According to ωB97M-V//ωB97X-D3(BJ), the gas-phase reaction Hf(CH3)2Cp2 + Si(NH2)4 → Hf(NHSi(NH2)3)(CH3)Cp2 + CH4 (second reactant: a molecular model of an amino group; surface modeled: silicon nitride) (remark: not checked against measurements) has a reaction enthalpy ΔH$_{r}$ (298 K) of -114.8 kJ/mol, a Δ$_{r}$G(100 °C, 1 bar) of -99.3 kJ/mol, a Δ$_{r}$G(200 °C, 1 bar) of -94.1 kJ/mol, a Δ$_{r}$G(300 °C, 1 bar) of -88.6 kJ/mol and a Δ$_{r}$G(400 °C, 1 bar) of -82.8 kJ/mol. According to PBE0-D3(BJ), the gas-phase reaction AsH2(SiH3) → AsH + SiH4 (remark: not checked against measurements) has a ΔrH(298 K) of 188.3 kJ/mol and a ΔS$_{rxn}$ at 298 K and 1 bar of 119 J/(mol K). According to CCSD(T)//ωB97X-D3(BJ), the gas-phase oxidative addition of CH$_{3}$CH$_{2}$I to RhCl(CO)$_{2}$ to form Rh(C$_{2}$H$_{5}$)ClI(CO)$_{2}$ (remark: the same calculation in ωB97M-V missed its lab check on transition metals' reaction enthalpies) has a reaction enthalpy ΔH$_{r}$ (298 K) of -81.1 kJ/mol. According to RPBE//PBE0-D3(BJ), the gas-phase reaction SiH2Br2 → SiHBr + HBr (remark: not checked against measurements) has a heat of reaction, ΔH, at 298 K of 239.7 kJ/mol. According to ωB97M-V//PBE0-D3(BJ), the gas-phase reaction InCl2(NHEt) → InHCl2 + HN=CHMe (remark: not checked against measurements) has a ΔrH(298 K) of 86.4 kJ/mol, a Δ$_{r}$G (298 K, 1 bar) of 39 kJ/mol, a Δ$_{r}$G (500 K, 1 bar) of 4 kJ/mol and a Δ$_{r}$G (700 K, 1 bar) of -32 kJ/mol. At the ωB97M-V//PBE0-D3(BJ) level, the gas-phase reaction CH3CH2CH2CH2CH3 → CH3CH2CH2CHCH2 + H2 (remark: not checked against measurements) shows a heat of reaction, ΔH, at 298 K of 131.6 kJ/mol. At the CCSD(T)//PBE0-D3(BJ) level, the gas-phase reaction Zn(C2H5)I → Zn(C2H5) + I (remark: not checked against measurements) shows a heat of reaction, ΔH, at 298 K of 339.9 kJ/mol. At the ωB97M(2)//PBE0-D3(BJ) level, the gas-phase reaction BiH2(NiPr2) → BiH3 + iPrN=CMe2 (remark: not checked against measurements) shows a ΔrH(298 K) of 37.0 kJ/mol. According to optB88-vdW//PBE0-D3(BJ), the gas-phase reaction Si(CH3)3(OCH(CH2N(CH3)2)(CH3)) → Si(CH3)3(OCH(CH2NCH3)(CH3)) + CH3 (remark: not checked against measurements) has a heat of reaction, ΔH, at 298 K of 309.4 kJ/mol. At the CCSD(T)//PBE0-D3(BJ) level, the gas-phase reaction Ru(EtCp)Et(CO)2 + H2 → Ru(EtCp)H(CO)2 + C2H6 (remark: not checked against measurements) shows a ΔrH(298 K) of -75.6 kJ/mol. According to ωB97M-V//PBE0-D3(BJ), the gas-phase reaction Al(C2H5)Cl2 → AlCl2 + C2H5 (remark: not checked against measurements) has a heat of reaction, ΔH, at 298 K of 334.4 kJ/mol. According to r²SCAN-D4//ωB97X-D3(BJ), the ligand redistribution InCl$_{3}$(g) + Zn(C$_{2}$H$_{5}$)$_{2}$(g) → In(C$_{2}$H$_{5}$)Cl$_{2}$(g) + Zn(C$_{2}$H$_{5}$)Cl(g) (remark: not checked against measurements) has a reaction enthalpy ΔH$_{r}$ (298 K) of -67.3 kJ/mol.